Relaxed structures from a DFT study of CH3 adsorbed on Ir(111) precovered with 1.9 acac per nm²

They can include metastable forms and reference structures, such as a clean host or a free molecule. Learned potentials proposed many of the starting structures, and made any amorphous part.

A slab (C16H24Ir150O6), relaxed in rev-vdW-DF2 with the first 100 atoms held:
196
Lattice="13.643 0 0 -6.8215 11.8152 0 0 0 30" pbc="T T F"
Ir 1.364 0.788 6
Ir 4.093 0.788 6
Ir 6.821 0.788 6
Ir 9.55 0.788 6
Ir 12.279 0.788 6
Ir 0 3.151 6
Ir 2.729 3.151 6
Ir 5.457 3.151 6
Ir 8.186 3.151 6
Ir 10.914 3.151 6
Ir -1.364 5.514 6
Ir 1.364 5.514 6
Ir 4.093 5.514 6
Ir 6.822 5.514 6
Ir 9.55 5.514 6
Ir -2.729 7.877 6
Ir 0 7.877 6
Ir 2.729 7.877 6
Ir 5.457 7.877 6
Ir 8.186 7.877 6
Ir -4.093 10.24 6
Ir -1.364 10.24 6
Ir 1.364 10.24 6
Ir 4.093 10.24 6
Ir 6.822 10.24 6
Ir 0 0 8.228
Ir 2.729 0 8.228
Ir 5.457 0 8.228
Ir 8.186 0 8.228
Ir 10.914 0 8.228
Ir -1.364 2.363 8.228
Ir 1.364 2.363 8.228
Ir 4.093 2.363 8.228
Ir 6.822 2.363 8.228
Ir 9.55 2.363 8.228
Ir -2.729 4.726 8.228
Ir 0 4.726 8.228
Ir 2.729 4.726 8.228
Ir 5.457 4.726 8.228
Ir 8.186 4.726 8.228
Ir -4.093 7.089 8.228
Ir -1.364 7.089 8.228
Ir 1.364 7.089 8.228
Ir 4.093 7.089 8.228
Ir 6.821 7.089 8.228
Ir -5.457 9.452 8.228
Ir -2.729 9.452 8.228
Ir 0 9.452 8.228
Ir 2.729 9.452 8.228
Ir 5.457 9.452 8.228
Ir 0 1.575 10.456
Ir 2.729 1.575 10.456
Ir 5.457 1.575 10.456
Ir 8.186 1.575 10.456
Ir 10.914 1.575 10.456
Ir -1.364 3.938 10.456
Ir 1.364 3.938 10.456
Ir 4.093 3.938 10.456
Ir 6.822 3.938 10.456
Ir 9.55 3.938 10.456
Ir -2.729 6.301 10.456
Ir 0 6.301 10.456
Ir 2.729 6.301 10.456
Ir 5.457 6.301 10.456
Ir 8.186 6.301 10.456
Ir -4.093 8.665 10.456
Ir -1.364 8.665 10.456
Ir 1.364 8.665 10.456
Ir 4.093 8.665 10.456
Ir 6.821 8.665 10.456
Ir -5.457 11.027 10.456
Ir -2.729 11.027 10.456
Ir 0 11.027 10.456
Ir 2.729 11.027 10.456
Ir 5.457 11.027 10.456
Ir 1.364 0.788 12.684
Ir 4.093 0.788 12.684
Ir 6.821 0.788 12.684
Ir 9.55 0.788 12.684
Ir 12.279 0.788 12.684
Ir 0 3.151 12.684
Ir 2.729 3.151 12.684
Ir 5.457 3.151 12.684
Ir 8.186 3.151 12.684
Ir 10.914 3.151 12.684
Ir -1.364 5.514 12.684
Ir 1.364 5.514 12.684
Ir 4.093 5.514 12.684
Ir 6.822 5.514 12.684
Ir 9.55 5.514 12.684
Ir -2.729 7.877 12.684
Ir 0 7.877 12.684
Ir 2.729 7.877 12.684
Ir 5.457 7.877 12.684
Ir 8.186 7.877 12.684
Ir -4.093 10.24 12.684
Ir -1.364 10.24 12.684
Ir 1.364 10.24 12.684
Ir 4.093 10.24 12.684
Ir 6.822 10.24 12.684
Ir 2.735 0.002 14.88
Ir 5.458 0.009 14.902
Ir 8.185 0.004 14.88
Ir 10.926 0.007 14.909
Ir 13.634 0.001 14.908
Ir 1.358 2.362 14.889
Ir 4.104 2.372 14.942
Ir 6.812 2.357 14.912
Ir 9.559 2.364 14.912
Ir 12.275 2.363 14.909
Ir -2.713 4.726 14.944
Ir -0.015 4.741 14.936
Ir 2.734 4.724 14.905
Ir 5.443 4.72 14.916
Ir 8.191 4.72 14.88
Ir -4.088 7.092 14.912
Ir -1.371 7.091 14.913
Ir 1.356 7.077 14.923
Ir 4.095 7.082 14.897
Ir 6.815 7.085 14.892
Ir -5.445 9.447 14.922
Ir -2.729 9.439 14.915
Ir -0.007 9.444 14.893
Ir 2.748 9.442 14.918
Ir 5.447 9.458 14.929
Ir 1.38 3.925 17.036
Ir 6.853 8.665 17.048
Ir 2.717 1.553 17.068
Ir 8.181 1.572 17.077
Ir 4.118 3.926 17.142
Ir 9.521 3.936 17.074
Ir -1.345 3.963 17.127
Ir 6.842 3.953 17.07
Ir 0.039 6.319 17.121
Ir 2.738 6.294 17.118
Ir 8.163 6.277 17.064
Ir -4.092 8.702 17.142
Ir 1.384 8.701 17.052
Ir 4.108 8.696 17.119
Ir -2.719 11.035 17.068
Ir 0.01 11.024 17.067
Ir 2.693 11.044 17.057
Ir 5.491 11.033 17.122
Ir -5.441 11.06 17.067
Ir 5.471 1.55 17.212
Ir 0.014 1.599 17.184
Ir 10.884 1.566 17.16
Ir -2.77 6.309 17.152
Ir 5.476 6.322 17.185
Ir -1.334 8.662 17.184
O 4.573 8.289 19.046
C -0.723 2.189 19.129
O -0.886 3.561 19.069
O -0.085 6.879 19.065
C 4.712 6.919 19.123
C -1.179 7.72 19.13
C 11.499 1.56 19.204
O 3.775 3.978 19.243
C 3.278 6.321 19.172
C -2.448 6.811 19.197
O -4.189 8.461 19.248
O 5.255 11.052 19.207
C 5.49 1.484 19.33
C 11.47 0.207 19.746
H 6.057 0.608 19.674
H 4.455 1.425 19.694
H 5.961 2.403 19.708
C 3.194 4.985 19.745
H 2.614 7.022 19.701
H 10.847 2.237 19.779
H -2.183 5.897 19.753
C -3.604 7.48 19.788
H 1.226 2.26 20.048
H 6.619 7.049 20.104
H -0.075 9.304 20.084
C 0.247 1.8 20.234
C -1.005 8.74 20.245
H 0.383 0.711 20.283
H 5.83 5.454 20.284
C 5.657 6.539 20.252
H -1.843 9.451 20.279
H 1.328 4.925 20.723
H 9.671 0.185 20.867
C 2.392 4.777 20.989
H 9.129 6.001 21.001
C 3.91 11.735 21.015
C 9.525 7.025 21.118
H -0.138 2.166 21.206
H 5.229 6.87 21.216
H -0.932 8.214 21.216
H 3.991 10.673 21.276
H 2.533 3.767 21.389
H 8.727 7.686 21.479
H 2.642 5.537 21.745
H 11.109 0.553 21.833
H -3.299 6.97 21.85

A slab (C16H24Ir150O6), relaxed in rev-vdW-DF2 with the first 100 atoms held:
196
Lattice="13.643 0 0 -6.8215 11.8152 0 0 0 30" pbc="T T F"
Ir 1.364 0.788 6
Ir 4.093 0.788 6
Ir 6.821 0.788 6
Ir 9.55 0.788 6
Ir 12.279 0.788 6
Ir 0 3.151 6
Ir 2.729 3.151 6
Ir 5.457 3.151 6
Ir 8.186 3.151 6
Ir 10.914 3.151 6
Ir -1.364 5.514 6
Ir 1.364 5.514 6
Ir 4.093 5.514 6
Ir 6.822 5.514 6
Ir 9.55 5.514 6
Ir -2.729 7.877 6
Ir 0 7.877 6
Ir 2.729 7.877 6
Ir 5.457 7.877 6
Ir 8.186 7.877 6
Ir -4.093 10.24 6
Ir -1.364 10.24 6
Ir 1.364 10.24 6
Ir 4.093 10.24 6
Ir 6.822 10.24 6
Ir 0 0 8.228
Ir 2.729 0 8.228
Ir 5.457 0 8.228
Ir 8.186 0 8.228
Ir 10.914 0 8.228
Ir -1.364 2.363 8.228
Ir 1.364 2.363 8.228
Ir 4.093 2.363 8.228
Ir 6.822 2.363 8.228
Ir 9.55 2.363 8.228
Ir -2.729 4.726 8.228
Ir 0 4.726 8.228
Ir 2.729 4.726 8.228
Ir 5.457 4.726 8.228
Ir 8.186 4.726 8.228
Ir -4.093 7.089 8.228
Ir -1.364 7.089 8.228
Ir 1.364 7.089 8.228
Ir 4.093 7.089 8.228
Ir 6.821 7.089 8.228
Ir -5.457 9.452 8.228
Ir -2.729 9.452 8.228
Ir 0 9.452 8.228
Ir 2.729 9.452 8.228
Ir 5.457 9.452 8.228
Ir 0 1.575 10.456
Ir 2.729 1.575 10.456
Ir 5.457 1.575 10.456
Ir 8.186 1.575 10.456
Ir 10.914 1.575 10.456
Ir -1.364 3.938 10.456
Ir 1.364 3.938 10.456
Ir 4.093 3.938 10.456
Ir 6.822 3.938 10.456
Ir 9.55 3.938 10.456
Ir -2.729 6.301 10.456
Ir 0 6.301 10.456
Ir 2.729 6.301 10.456
Ir 5.457 6.301 10.456
Ir 8.186 6.301 10.456
Ir -4.093 8.665 10.456
Ir -1.364 8.665 10.456
Ir 1.364 8.665 10.456
Ir 4.093 8.665 10.456
Ir 6.821 8.665 10.456
Ir -5.457 11.027 10.456
Ir -2.729 11.027 10.456
Ir 0 11.027 10.456
Ir 2.729 11.027 10.456
Ir 5.457 11.027 10.456
Ir 1.364 0.788 12.684
Ir 4.093 0.788 12.684
Ir 6.821 0.788 12.684
Ir 9.55 0.788 12.684
Ir 12.279 0.788 12.684
Ir 0 3.151 12.684
Ir 2.729 3.151 12.684
Ir 5.457 3.151 12.684
Ir 8.186 3.151 12.684
Ir 10.914 3.151 12.684
Ir -1.364 5.514 12.684
Ir 1.364 5.514 12.684
Ir 4.093 5.514 12.684
Ir 6.822 5.514 12.684
Ir 9.55 5.514 12.684
Ir -2.729 7.877 12.684
Ir 0 7.877 12.684
Ir 2.729 7.877 12.684
Ir 5.457 7.877 12.684
Ir 8.186 7.877 12.684
Ir -4.093 10.24 12.684
Ir -1.364 10.24 12.684
Ir 1.364 10.24 12.684
Ir 4.093 10.24 12.684
Ir 6.822 10.24 12.684
Ir 0 0.001 14.901
Ir 10.899 0.002 14.925
Ir 1.359 2.356 14.905
Ir 4.081 2.356 14.893
Ir 6.827 2.362 14.892
Ir 9.567 2.358 14.91
Ir 12.279 2.35 14.92
Ir -2.717 4.732 14.887
Ir 0.015 4.73 14.939
Ir 2.715 4.725 14.936
Ir 5.456 4.726 14.889
Ir 8.194 4.726 14.886
Ir -4.08 7.103 14.91
Ir -1.366 7.1 14.905
Ir 1.354 7.082 14.947
Ir 4.075 7.088 14.913
Ir 6.824 7.094 14.88
Ir -2.729 9.448 14.92
Ir 0.003 9.441 14.934
Ir 2.721 9.44 14.907
Ir 5.444 9.45 14.894
Ir -5.449 9.46 14.944
Ir -4.106 11.811 14.914
Ir -1.358 11.81 14.878
Ir 1.385 11.8 14.927
Ir -1.381 3.92 17.044
Ir 5.468 11.024 17.041
Ir 5.466 1.581 17.077
Ir 8.16 1.597 17.069
Ir 1.393 3.939 17.108
Ir 4.155 3.937 17.053
Ir 6.835 3.945 17.078
Ir 9.541 3.958 17.066
Ir -0.016 6.276 17.105
Ir 2.773 6.294 17.122
Ir 5.489 6.302 17.071
Ir 8.18 6.285 17.07
Ir -4.122 8.636 17.125
Ir 6.793 8.639 17.062
Ir -5.444 11.021 17.127
Ir -2.696 11.076 17.063
Ir -0.01 11.055 17.075
Ir 2.735 11.057 17.14
Ir -0.009 1.555 17.151
Ir 2.749 1.589 17.182
Ir 10.897 1.603 17.196
Ir -2.715 6.281 17.185
Ir -1.385 8.711 17.159
Ir 1.359 8.657 17.151
Ir 4.108 8.687 17.178
O 1.823 3.559 19.042
C 2.019 2.199 19.122
O -0.532 6.133 19.06
C -1.822 6.628 19.126
C 3.383 9.254 19.127
O 3.189 10.615 19.07
C 0.596 1.548 19.192
O 2.579 6.286 19.197
C -1.698 8.186 19.199
C 1.96 8.591 19.198
O -4.01 8.796 19.219
O -5.687 11.033 19.223
C 10.784 1.728 19.309
H 9.762 1.987 19.62
H 11.035 0.736 19.707
H 11.477 2.495 19.683
C 0.623 0.22 19.795
H -0.045 2.23 19.773
C 2.044 7.256 19.795
H -0.801 8.436 19.785
C -2.876 8.826 19.772
H 1.319 9.259 19.797
H 5.333 9.402 20.024
H 3.941 2.383 20.077
H -2.604 4.867 20.092
C 2.989 1.861 20.244
C -2.598 5.955 20.247
C 4.376 8.901 20.224
H 3.185 0.78 20.292
H -3.638 6.306 20.288
H 4.561 7.819 20.275
H -2.072 10.352 21.008
H 12.632 0.18 21.15
C -2.783 9.513 21.1
C 0.079 0.011 21.174
H 2.568 2.201 21.209
H -2.103 6.163 21.216
C 1.614 7.018 21.209
H 3.99 9.256 21.2
H 0.558 7.305 21.318
H -3.764 9.893 21.41
H 1.736 5.96 21.468
H 7.103 10.806 21.525
H 0.499 0.753 21.87
H 2.201 7.653 21.892
H -2.377 8.829 21.861

A slab (C16H24Ir150O6), relaxed in rev-vdW-DF2 with the first 100 atoms held:
196
Lattice="13.643 0 0 -6.8215 11.8152 0 0 0 30" pbc="T T F"
Ir 1.364 0.788 6
Ir 4.093 0.788 6
Ir 6.821 0.788 6
Ir 9.55 0.788 6
Ir 12.279 0.788 6
Ir 0 3.151 6
Ir 2.729 3.151 6
Ir 5.457 3.151 6
Ir 8.186 3.151 6
Ir 10.914 3.151 6
Ir -1.364 5.514 6
Ir 1.364 5.514 6
Ir 4.093 5.514 6
Ir 6.822 5.514 6
Ir 9.55 5.514 6
Ir -2.729 7.877 6
Ir 0 7.877 6
Ir 2.729 7.877 6
Ir 5.457 7.877 6
Ir 8.186 7.877 6
Ir -4.093 10.24 6
Ir -1.364 10.24 6
Ir 1.364 10.24 6
Ir 4.093 10.24 6
Ir 6.822 10.24 6
Ir 0 0 8.228
Ir 2.729 0 8.228
Ir 5.457 0 8.228
Ir 8.186 0 8.228
Ir 10.914 0 8.228
Ir -1.364 2.363 8.228
Ir 1.364 2.363 8.228
Ir 4.093 2.363 8.228
Ir 6.822 2.363 8.228
Ir 9.55 2.363 8.228
Ir -2.729 4.726 8.228
Ir 0 4.726 8.228
Ir 2.729 4.726 8.228
Ir 5.457 4.726 8.228
Ir 8.186 4.726 8.228
Ir -4.093 7.089 8.228
Ir -1.364 7.089 8.228
Ir 1.364 7.089 8.228
Ir 4.093 7.089 8.228
Ir 6.821 7.089 8.228
Ir -5.457 9.452 8.228
Ir -2.729 9.452 8.228
Ir 0 9.452 8.228
Ir 2.729 9.452 8.228
Ir 5.457 9.452 8.228
Ir 0 1.575 10.456
Ir 2.729 1.575 10.456
Ir 5.457 1.575 10.456
Ir 8.186 1.575 10.456
Ir 10.914 1.575 10.456
Ir -1.364 3.938 10.456
Ir 1.364 3.938 10.456
Ir 4.093 3.938 10.456
Ir 6.822 3.938 10.456
Ir 9.55 3.938 10.456
Ir -2.729 6.301 10.456
Ir 0 6.301 10.456
Ir 2.729 6.301 10.456
Ir 5.457 6.301 10.456
Ir 8.186 6.301 10.456
Ir -4.093 8.665 10.456
Ir -1.364 8.665 10.456
Ir 1.364 8.665 10.456
Ir 4.093 8.665 10.456
Ir 6.821 8.665 10.456
Ir -5.457 11.027 10.456
Ir -2.729 11.027 10.456
Ir 0 11.027 10.456
Ir 2.729 11.027 10.456
Ir 5.457 11.027 10.456
Ir 1.364 0.788 12.684
Ir 4.093 0.788 12.684
Ir 6.821 0.788 12.684
Ir 9.55 0.788 12.684
Ir 12.279 0.788 12.684
Ir 0 3.151 12.684
Ir 2.729 3.151 12.684
Ir 5.457 3.151 12.684
Ir 8.186 3.151 12.684
Ir 10.914 3.151 12.684
Ir -1.364 5.514 12.684
Ir 1.364 5.514 12.684
Ir 4.093 5.514 12.684
Ir 6.822 5.514 12.684
Ir 9.55 5.514 12.684
Ir -2.729 7.877 12.684
Ir 0 7.877 12.684
Ir 2.729 7.877 12.684
Ir 5.457 7.877 12.684
Ir 8.186 7.877 12.684
Ir -4.093 10.24 12.684
Ir -1.364 10.24 12.684
Ir 1.364 10.24 12.684
Ir 4.093 10.24 12.684
Ir 6.822 10.24 12.684
Ir 8.192 0 14.899
Ir 1.378 2.356 14.907
Ir 4.088 2.357 14.909
Ir 6.826 2.357 14.901
Ir 9.548 2.357 14.902
Ir 12.271 2.358 14.893
Ir -0.001 4.723 14.894
Ir 2.739 4.724 14.883
Ir 5.466 4.736 14.892
Ir 8.201 4.733 14.939
Ir 10.902 4.726 14.936
Ir -1.381 7.087 14.912
Ir 1.368 7.091 14.881
Ir 4.107 7.103 14.911
Ir 6.82 7.101 14.907
Ir 9.539 7.084 14.948
Ir -2.74 9.441 14.909
Ir -0.01 9.445 14.889
Ir 5.457 9.449 14.919
Ir 8.189 9.444 14.935
Ir 2.738 9.461 14.946
Ir -6.811 11.813 14.878
Ir -4.081 11.813 14.945
Ir -1.385 11.805 14.901
Ir 4.081 11.813 14.914
Ir 0.005 11.03 17.037
Ir -0.003 1.576 17.07
Ir 5.458 1.587 17.065
Ir -1.306 3.938 17.056
Ir 6.797 3.904 17.052
Ir 9.577 3.94 17.108
Ir 1.378 3.956 17.07
Ir 4.095 3.951 17.073
Ir -2.685 6.295 17.122
Ir 0.033 6.304 17.073
Ir 2.726 6.283 17.07
Ir 8.169 6.275 17.105
Ir 1.338 8.639 17.06
Ir 4.062 8.637 17.126
Ir -5.478 11.047 17.074
Ir 2.742 11.022 17.13
Ir -2.701 11.054 17.126
Ir 5.486 11.077 17.065
Ir 2.719 1.602 17.216
Ir 8.16 1.561 17.151
Ir 10.929 1.589 17.188
Ir 5.474 6.282 17.188
Ir -4.094 8.662 17.151
Ir -1.346 8.688 17.179
Ir 6.801 8.711 17.16
O 10.003 3.559 19.043
C 10.18 2.195 19.125
O 7.66 6.143 19.061
C 6.368 6.634 19.128
C -2.065 9.271 19.127
O -2.249 10.636 19.07
C 8.753 1.566 19.193
O -2.881 6.3 19.198
C 6.487 8.191 19.202
C -3.489 8.611 19.197
O 4.175 8.801 19.219
O 2.461 11.046 19.231
C 2.715 1.604 19.337
H 3.298 0.744 19.693
H 1.678 1.532 19.697
H 3.16 2.541 19.7
C 8.727 0.229 19.773
H 8.108 2.256 19.76
C -3.41 7.275 19.795
H 7.384 8.444 19.787
C 5.309 8.834 19.771
H -4.131 9.279 19.795
H -0.107 9.387 20.012
H 12.094 2.358 20.1
H 5.601 4.867 20.091
C 5.597 5.954 20.249
C -1.072 8.906 20.22
H 11.322 0.759 20.295
C 11.136 1.842 20.253
H 4.554 6.298 20.29
H -0.907 7.821 20.274
H 6.95 0.123 20.914
H 6.115 10.372 20.992
C 8.036 0.004 21.081
C 5.403 9.534 21.093
H 10.708 2.178 21.216
H 6.089 6.166 21.218
C -3.84 7.041 21.209
H -1.445 9.271 21.197
H 8.748 7.332 21.318
H 4.423 9.919 21.399
H 9.921 5.983 21.471
H 1.408 10.809 21.461
H 8.336 0.764 21.817
H -3.25 7.675 21.89
H 5.81 8.858 21.861

A slab (C16H24Ir150O6), relaxed in rev-vdW-DF2 with the first 100 atoms held:
196
Lattice="13.643 0 0 -6.8215 11.8152 0 0 0 30" pbc="T T F"
Ir 1.364 0.788 6
Ir 4.093 0.788 6
Ir 6.821 0.788 6
Ir 9.55 0.788 6
Ir 12.279 0.788 6
Ir 0 3.151 6
Ir 2.729 3.151 6
Ir 5.457 3.151 6
Ir 8.186 3.151 6
Ir 10.914 3.151 6
Ir -1.364 5.514 6
Ir 1.364 5.514 6
Ir 4.093 5.514 6
Ir 6.822 5.514 6
Ir 9.55 5.514 6
Ir -2.729 7.877 6
Ir 0 7.877 6
Ir 2.729 7.877 6
Ir 5.457 7.877 6
Ir 8.186 7.877 6
Ir -4.093 10.24 6
Ir -1.364 10.24 6
Ir 1.364 10.24 6
Ir 4.093 10.24 6
Ir 6.822 10.24 6
Ir 0 0 8.228
Ir 2.729 0 8.228
Ir 5.457 0 8.228
Ir 8.186 0 8.228
Ir 10.914 0 8.228
Ir -1.364 2.363 8.228
Ir 1.364 2.363 8.228
Ir 4.093 2.363 8.228
Ir 6.822 2.363 8.228
Ir 9.55 2.363 8.228
Ir -2.729 4.726 8.228
Ir 0 4.726 8.228
Ir 2.729 4.726 8.228
Ir 5.457 4.726 8.228
Ir 8.186 4.726 8.228
Ir -4.093 7.089 8.228
Ir -1.364 7.089 8.228
Ir 1.364 7.089 8.228
Ir 4.093 7.089 8.228
Ir 6.821 7.089 8.228
Ir -5.457 9.452 8.228
Ir -2.729 9.452 8.228
Ir 0 9.452 8.228
Ir 2.729 9.452 8.228
Ir 5.457 9.452 8.228
Ir 0 1.575 10.456
Ir 2.729 1.575 10.456
Ir 5.457 1.575 10.456
Ir 8.186 1.575 10.456
Ir 10.914 1.575 10.456
Ir -1.364 3.938 10.456
Ir 1.364 3.938 10.456
Ir 4.093 3.938 10.456
Ir 6.822 3.938 10.456
Ir 9.55 3.938 10.456
Ir -2.729 6.301 10.456
Ir 0 6.301 10.456
Ir 2.729 6.301 10.456
Ir 5.457 6.301 10.456
Ir 8.186 6.301 10.456
Ir -4.093 8.665 10.456
Ir -1.364 8.665 10.456
Ir 1.364 8.665 10.456
Ir 4.093 8.665 10.456
Ir 6.821 8.665 10.456
Ir -5.457 11.027 10.456
Ir -2.729 11.027 10.456
Ir 0 11.027 10.456
Ir 2.729 11.027 10.456
Ir 5.457 11.027 10.456
Ir 1.364 0.788 12.684
Ir 4.093 0.788 12.684
Ir 6.821 0.788 12.684
Ir 9.55 0.788 12.684
Ir 12.279 0.788 12.684
Ir 0 3.151 12.684
Ir 2.729 3.151 12.684
Ir 5.457 3.151 12.684
Ir 8.186 3.151 12.684
Ir 10.914 3.151 12.684
Ir -1.364 5.514 12.684
Ir 1.364 5.514 12.684
Ir 4.093 5.514 12.684
Ir 6.822 5.514 12.684
Ir 9.55 5.514 12.684
Ir -2.729 7.877 12.684
Ir 0 7.877 12.684
Ir 2.729 7.877 12.684
Ir 5.457 7.877 12.684
Ir 8.186 7.877 12.684
Ir -4.093 10.24 12.684
Ir -1.364 10.24 12.684
Ir 1.364 10.24 12.684
Ir 4.093 10.24 12.684
Ir 6.822 10.24 12.684
Ir 2.712 -0.001 14.91
Ir 5.462 0.003 14.881
Ir 8.199 0.016 14.91
Ir 10.915 0.014 14.91
Ir 1.349 2.352 14.907
Ir 4.083 2.356 14.888
Ir 6.831 2.372 14.943
Ir 9.556 2.361 14.921
Ir -2.715 4.716 14.899
Ir 2.71 4.713 14.906
Ir 5.464 4.726 14.899
Ir 8.177 4.723 14.916
Ir -1.36 7.083 14.885
Ir 1.372 7.088 14.892
Ir 4.103 7.084 14.898
Ir 6.82 7.083 14.901
Ir 9.538 7.081 14.892
Ir -2.731 9.452 14.89
Ir 0.009 9.455 14.883
Ir 2.74 9.466 14.89
Ir 5.473 9.462 14.94
Ir 8.172 9.453 14.934
Ir 13.63 -0.001 14.954
Ir -1.363 2.366 14.966
Ir 0.003 4.705 14.95
Ir 4.101 3.942 17.037
Ir 5.43 1.549 17.06
Ir 8.155 1.55 17.125
Ir 6.834 3.934 17.132
Ir 1.397 3.971 17.13
Ir 9.568 3.982 17.061
Ir -2.728 6.327 17.059
Ir 0.004 6.347 17.069
Ir 2.722 6.32 17.068
Ir 5.433 6.287 17.149
Ir 4.069 8.628 17.051
Ir -4.034 8.668 17.055
Ir -1.348 8.672 17.077
Ir 1.364 8.668 17.077
Ir 6.848 8.665 17.108
Ir -5.413 11.019 17.119
Ir -2.695 11.03 17.07
Ir -0.003 11.008 17.068
Ir 5.442 10.998 17.11
Ir 0.009 1.561 17.156
Ir 2.75 1.602 17.176
Ir 10.883 1.607 17.163
Ir -1.376 3.988 17.198
Ir 8.199 6.317 17.185
Ir 2.739 11.001 17.181
O 7.277 8.283 19.043
C 2.048 2.181 19.125
O 1.852 3.545 19.072
C 7.454 6.919 19.123
O 4.915 10.843 19.061
C 3.622 11.326 19.125
C 10.554 1.073 19.203
C 0.63 1.501 19.196
O 8.243 1.686 19.215
O 6.557 3.956 19.233
C 6.027 6.29 19.193
O -5.57 11.008 19.196
C -1.382 4.238 19.306
H -0.356 4.43 19.649
H -2.031 5.074 19.607
C 0.737 0.171 19.8
H 11.448 1.312 19.801
C 9.364 1.679 19.794
H -0.013 2.153 19.805
H -1.761 3.313 19.76
C 6.007 4.955 19.777
H 5.383 6.981 19.76
H 4.007 2.314 20.007
H 9.371 7.082 20.094
H 2.857 9.549 20.07
C 3.046 1.823 20.216
C 8.414 6.564 20.248
C 2.849 10.635 20.238
H 3.223 0.74 20.267
H 8.6 5.481 20.288
H 1.804 10.973 20.279
H 4.245 4.858 20.942
H 10.038 3.185 21.128
C 5.332 4.735 21.094
H 2.671 2.181 21.194
C 9.414 2.275 21.167
H 7.989 6.898 21.214
H 3.337 10.84 21.212
H 6.04 11.722 21.237
C -6.502 11.754 21.218
H 8.406 2.541 21.509
H 5.527 3.724 21.472
H -6.119 10.79 21.574
H 5.645 5.494 21.826
H 0.648 0.763 21.867
H 9.897 1.586 21.876
